Calculations on Al3Hf in I4/mmm (0.2 at.% excess Al, D022 structure) with PBEsol + transition-state theory with r2SCAN vibrations (remark: the same calculation in r2SCAN missed its lab check on diffusion in compounds; a lower path may exist) yield a Arrhenius activation energy at 300 °C of the net-transport (not tracer) diffusivity of Hf (in the basal plane) of 3.23 eV, a log10 of the net-transport (not tracer) diffusivity of Hf in cm²/s at 100 °C (in the basal plane) of -46.3, a log10 of the net-transport (not tracer) diffusivity of Hf in cm²/s at 300 °C (in the basal plane) of -31.2 and a log10 of the net-transport (not tracer) diffusivity of Hf in cm²/s at 400 °C (in the basal plane) of -27.0.